Calculations on the (001) surface of rock-salt CsCl (Fm-3m) (3.4 Å film) with DFT-PBEsol yield a valence band maximum below the vacuum level of 5.70 eV. Experiment gives CsCl (Pm-3m) an ionisation energy of 7.71 eV (photoelectric threshold).

Calculations on face-centered cubic titanium (001) (14.2 Å thick) with DFT-r2SCAN yield a work function Φ of 4.03 eV. As measured, Ti (P63/mmc) has a work function of 4.33 eV (clean surface in vacuum).

Calculations on the neutral C vacancy (VC) in CSi<sub>3</sub> (P-4m2) (32-site supercell, μ_Si at the Si-rich limit) with PBE+D3 (remark: doubtful: it includes the strain energy of another functional's geometry) yield a formation energy E<sub>f</sub> of 2.23 eV.

Calculations on an ultrathin sheet of AsHg<sub>3</sub>ISe<sub>4</sub> (P6<sub>3</sub>mc) (1-layer slab) with HSE06@PBE (remark: doubtful) yield a valence band maximum below the vacuum level of 6.26 eV.